First-principles data

OSr (No. 194), wurtzite starting geometry by N12 => ΔE relative to the B1 phase 53.44 meV per atom
Au5Sn (C2/m) by r²SCAN => theoretical density 16.58 g/cm^3, average nearest-neighbour interatomic distance 2.936 Å, a 5.129 Å, b-axis length 8.847 Å, lattice parameter c 5.133 Å, β angle of the conventional unit cell 108.4 degrees [experiment: Au5Sn (ζ', R32): density 16300 kg/m³]
Cu3SbTe4 (P-43m) by SevenNet-0 (machine-learned potential) => K0 44 GPa
Sr2ScAg3 (P4/mmm) by r²SCAN => phonon-limited basal-plane resistivity at 300 K 21.85 μΩ-cm, e-ph resistivity at 300 K (I ∥ c) 40.90 μΩ-cm, electron-phonon coupling strength λ 0.388, electron mean free path at 300 K 5.789 nm